Computed values

HSE predicts that Fe incorporated on the Pb sublattice (Fe_Pb) in rhombohedral PZT 50/50 [R3m] (3a site, 9-fold coordinated by O, average neighbour distance 2.77 Å, with elemental reservoirs) (remark: not converged with the cell's size; a lower state may be missing; a hybrid suits this metal reservoir poorly; not checked against measurements) has a formation energy with Fermi level at valence band top (charge -2) of 6.26 eV.

RPBE//r2SCAN+rVV10 gives the etch step (*O)3SiF + HF(g) + iPrOH(g) → (*O)2SiF2 + *OH + CH3(CH(CH3)(OH))(g) (HF breaking the Si-O back bond, with iPrOH as the proton's relay) on OH-functionalized amorphous SiO₂ at 4.1 OH/nm² (attack on the 1.61 Å bond of the Si with pre-reaction bonds to F (1.58 Å) and O (1.60, 1.61, 1.63 Å), in a cell of 1.45 nm²) (remark: not checked against measurements; one patch of a glass that a learned potential made; one site of one small amorphous model; the reference surface relaxed to a lower form; the surface is metastable, as it has a lower form) a co-adsorption energy of both molecules before reaction (negative if bound) of -0.40 eV.

rev-vdW-DF2 gives TaCl5 adsorbed on Al-terminated Al3Ta(110) precovered with 7.2 CH3 per nm² (1.4 nm² cell) (remark: this method missed its lab check on clean surfaces; an adsorbed state may be short-lived; the layer has a lower arrangement that the search missed) an adsorption energy (negative if bound) of -0.47 eV.

HSE gives a Si dangling bond with N_2O back-bonds and its Si swapped for Al, in the interface region of Si₄O₅N₂ on a Si(001) substrate (within non-crystalline Si₄O₅N₂, 1.9 Å from interface no. 1) (remark: one site in one model; shallow levels aren't counted) a stable charge across the gap of Si of 0.00 e.

HSE06 on r2SCAN+rVV10 geometries predicts that rock salt-type AlN:Mg,Ge (4.17% Mg, 4.17% Ge, relative to all cations) (zero external stress, random alloy modelled by one Al₄₄Mg₂Ge₂N₄₈ SQS) (remark: not checked against measurements) has a highest filled level relative to the wurtzite phase's (aligned at the anions) of 0.72 eV and a lowest empty level relative to the wurtzite phase's (aligned at the anions) of 0.03 eV.

RPBE//rev-vdW-DF2 gives the decomposition of Ti(CH₃)Cl₃* to Ti(CH₃)Cl₂* + Cl* over aluminum-terminated Al₃Ti(110) with preadsorbed titanium (17.9 atoms/nm²) (simulation cell of 1.4 nm² in the surface plane) (remark: the surface itself rearranges; the program warned about an electronic state; the clean surface was searched harder than the layer) an energy of the transition state less that on the clean surface, both relative to the gas of -4.07 eV.

DD-PBE0 on HSE06 geometries predicts that the Ga–vacancy pair (Ga_Ge–V_Ge) in germanium (at the measured lattice, charge -2, spin 1/2, about Cs symmetry, nucleus: Ge with 4 Ge at 2.45 to 2.51 Å, 4.47 Å from the atom with the most spin, mean of 2 alike) (remark: probably depends on the cell's size; sensitive to the k-mesh; the isotropic part lacks core polarization) has an isotropic ⁷³Ge hyperfine coupling a of -3.89 MHz and an axial ⁷³Ge hyperfine coupling b (A∥ = a + 2b) of -0.76 MHz.

HISS predicts that Cu incorporated on the Al sublattice (Cu_Al) in rhombohedral lanthanum aluminate (total spin moment of 2 μB in the 0 charge state and 1 μB in the -1 charge state) (remark: such barriers missed their lab check, and real ones can be far lower) has a Marcus capture barrier (electron capture at charge 0) of 1.73 eV, a classical capture barrier from the configuration-coordinate curves (hole capture at charge -1) of 0.29 eV and a Marcus capture barrier (hole capture at charge -1) of 0.22 eV.

binary-encounter-Bethe (BEB) theory on G0W0 levels//ωB97X-D3(BJ) predicts that gaseous HfCpMe3 (name: (cyclopentadienyl)trimethylhafnium) (remark: not checked against measurements) has an electron-impact ionization rate coefficient (Maxwellian electrons, kT = 2 eV) of 1e-15 m³/s, an electron-impact ionization rate coefficient (Maxwellian electrons, kT = 3 eV) of 7.2e-15 m³/s, an electron-impact ionization rate coefficient (Maxwellian electrons, kT = 5 eV) of 4.3e-14 m³/s and an electron-impact ionization rate coefficient (Maxwellian electrons, kT = 10 eV) of 2.1e-13 m³/s.

HSE06 on r2SCAN geometries gives an O atom (bonded to 1 Ga and 3 Zn; 3.11 Å from the defect) at an O vacancy (charge 0; the missing O was bonded to 1 Ga and 3 Zn; nearest metals Zn at 1.4 Å, Zn at 1.8 Å, Zn at 2.1 Å, Ga at 2.2 Å and Ga at 3.5 Å) in amorphous Ga-Zn-O with Ga:Zn = 1:1 (remark: such values missed their lab check; a learned potential made the glass) a quadrupole coupling C_Q of ¹⁷O of -3.23 MHz.

optB88-vdW//rev-vdW-DF2 gives Pt(CH₃)F₅* dissociation into PtF₅* and CH₃* on Pt(111) (remark: this method puts whole depositions too far uphill) a reaction energy (each species adsorbed separately) of 0.10 eV.

DD-PBE0 on HSE06 geometries gives the Al-H pair (Al_Y–Hᵢ) in cubic yttrium oxide [Ia3̄] (charge +2, spin 1/2, on the Y site with 6 O at a mean 2.28 Å, about C1 symmetry, nucleus: O with 3 Y at 2.25 to 2.35 Å, with the most spin) an isotropic ¹⁷O hyperfine coupling a of -43.6 MHz, an axial ¹⁷O hyperfine coupling b (A∥ = a + 2b) of -125 MHz, a quadrupole coupling eQVzz/h of ¹⁷O of -15.1 MHz and a net spin on the atom (in its Voronoi cell) of 0.853 electrons.

HSE predicts that Ni incorporated on the Ti sublattice (Ni_Ti) in anatase (titanium dioxide) (total spin moment of 2 μB in the +2 charge state and 1 μB in the +1 charge state) (remark: the same atoms are lower as another defect; from an extrapolated curve; such barriers missed their lab check, and real ones can be far lower) has a Marcus capture barrier (electron capture at charge +2) of 0.78 eV.

HSE gives the C-vacancy pair (C_O–V_O) in β-gallium oxide (3-fold Ga-coordinated O site (mean distance 1.91 Å) and 4-fold Ga-coordinated O site (mean distance 2.01 Å), total magnetic moment 0 μB for q = 0 and 1 μB for q = -1) (remark: one charge is never the lowest (negative U); one vibration describes it poorly; such values missed their lab check) a Huang Rhys factor (charge 0, from the geometry of charge -1) of 83, an effective phonon energy (charge 0, along the 0/-1 configuration coordinate) of 18 meV and an effective phonon energy (charge -1, along the 0/-1 configuration coordinate) of 23 meV.

optB88-vdW//rev-vdW-DF2 predicts that the reaction Co(tmeda)Cl2* → Co(CH3N(CH2)CH2CH2N(CH3)CH3)Cl2* + H* on Co/Si-terminated CoSi(100) precovered with 5.1 CH3 per nm² (1.56 nm² cell, tmeda: tetramethylethylenediamine) (remark: the same calculation in rev-vdW-DF2 missed its lab check on clean surfaces' barriers; the barrier may be too low, as DFT didn't follow the whole path; the clean surface was searched harder than the layer; it binds differently on the clean surface) has an energy of the transition state less that on the clean surface, both relative to the gas of 1.95 eV.

rev-vdW-DF2 on r2SCAN+rVV10 geometries predicts that the reaction Zn-O + H2 → Zn-H + H-O of one molecule with one Zn-O bond in amorphous Zn2SiO4 (at one 2.07 Å bond picked as typical, with the attacked Zn bonded to 5 O, and the leaving O to 1 Si and 3 Zn at angles of 96°, 117° and 121° to the bond) (remark: not checked against measurements; a learned potential made the glass; the search is unsure in glasses with a metal) has an energy of the molecule beside the bond before it reacts (relative to the free gas and the empty glass) of 0.88 eV.

r²SCAN predicts that an In atom (with a share of the trapped electrons; neighbours O at 2.15, 2.18, 2.24 and 2.26 Å; nearest metal Zn at 2.68 Å; 3.42 Å from the defect) at interstitial H (charge -1; as a hydroxyl; nearest metals In at 2.3 Å, Zn at 2.3 Å, Zn at 2.6 Å, In at 2.7 Å and In at 2.8 Å) in amorphous indium gallium zinc oxide with an atomic ratio of In:Ga:Zn = 3:1:1 (remark: a learned potential made the glass; it may ionize in a larger cell; metals trap two of the electrons, and in HSE06 such forms are almost never as stable as charge +1) has a gain of s electrons in the atom's sphere (relative to the same atom without the defect) of 0.14.

HSE gives the Ca-F pair (Ca_Al–F_O) in alpha-alumina [R3̄c] (charge +2, spin 1, about C1 symmetry, nucleus: O with 4 Al at 1.88 to 2.15 Å and 1 O at 2.13 Å, with the most spin) an isotropic ¹⁷O hyperfine coupling a of -29.1 MHz, an axial ¹⁷O hyperfine coupling b (A∥ = a + 2b) of -39.8 MHz, a quadrupole coupling eQVzz/h of ¹⁷O of -8.35 MHz, a field-gradient asymmetry η of 0.39, a net spin on the atom (in its Voronoi cell) of 0.483 electrons and a net s spin on the atom (in its PAW sphere) of 0.011 electrons.

r²SCAN predicts that InSb [F-43m] (in shear on (111) along [-1-12], other stresses relaxed) (remark: this method missed its lab check) has an ideal shear strength (first peak of the true stress) of 4.81 GPa and a ratio of the ideal strength to the shear modulus of 0.269.

PBEsol ΔSCF on r2SCAN+rVV10 geometries gives an Al atom (in CH2AlCl; bonded to C and Cl, and to C of the surface) of reacted AlMe2Cl (split into CH2AlCl (on C), CH3 (on C) and H (on C)) on bare diamond(100), with symmetric dimers (2×1) (coverage 0.99 per nm²) (remark: not checked against measurements; other products may be lower) a core-level Al 2p3/2 binding-energy shift (relative to Al bonded to 2 C and Cl in gaseous AlMe2Cl) of -0.72 eV.

r²SCAN gives Se incorporated on the O sublattice (Se_O) in baddeleyite (zirconia) (O site with 3 Zr ligands, mean bond length 2.09 Å, net spin moment 0 μB when the charge is 0 and 1 μB when it is -1) (remark: one charge would lose its carrier to a band) a mass-weighted displacement ΔQ between the charge states (0/-1) of 1.28 amu^½ Å and a largest displacement of an atom between the charge states (0/-1) of 0.13 Å.

rev-vdW-DF2 gives an ordered monolayer of the carboxylic acid C7H5F9O2 (R-COOH → RCOO* + ½ H2, R = 1H,1H,2H,2H-perfluorohexyl) on adsorbate-free Ir(111) surface (remark: not checked against measurements; a thicker slab probably binds a little more strongly; a small difference, which magnifies errors) a reaction energy per added molecule (on going from 2.24 to 2.62 per nm², negative if favourable) of -1.3 eV and a reaction energy per added molecule (on going from 2.62 to 3.14 per nm², negative if favourable) of -1.3 eV.

r2SCAN+rVV10 gives the reaction In-O + HCl → In-Cl + H-O of one molecule with one In-O bond in InGaZnO₄ (amorphous) (at one 2.09 Å bond picked for a low transition state and for a low product, with the attacked In bonded to 5 O, and the leaving O to 1 Zn and 2 In at angles of 93° and 132° to the bond, in the product) (remark: a learned potential made the glass; other bonds change too; the molecule falls apart with no barrier) a distance from the attacked In to the leaving O of 3.76 Å, a distance from the attacked In to the molecule's Cl of 2.57 Å, a distance from the molecule's Cl to the transferred H of 2.20 Å and a distance from the leaving O to the transferred H of 0.98 Å.

LAK on r2SCAN geometries predicts that SiGe (F-43m) with Zn on 3.12% of the Ge sites (7.3×10²⁰ cm⁻³) (ordered alloy, periodic array of neutral dopants, at the undoped r2SCAN lattice, no spin-orbit coupling) (remark: not checked against measurements) has a Fermi level below the valence band edge (undoped host with as many holes in jellium) of 0.439 eV.